Computed values

Task: estimate the DFT (PBEsol) result for Sc-doped layered hexagonal AlN (27.1% of cation sites, layers held flat) (in-plane cell vectors of the wurtzite phase's (0001) plane scaled by +1% biaxial strain, one special quasi-random Al₃₅Sc₁₃N₄₈ cell) (remark: not checked against measurements).
Answer: energy relative to the wurtzite film 166.8 meV per formula unit